Simulation summary

- CaMgH4 (P21/m): PBE shortest distance from Mg to its first shell of neighbours 1.907 Å, longest distance from Mg to its first shell of neighbours 2.204 Å
- monoclinic MgCdW₂O₈ (P2), +2.4% uniaxial strain along [001]: r2SCAN (remark: doubtful) shortest distance from Mg to its first shell of neighbours 2.120 Å, longest distance from Mg to its first shell of neighbours 2.190 Å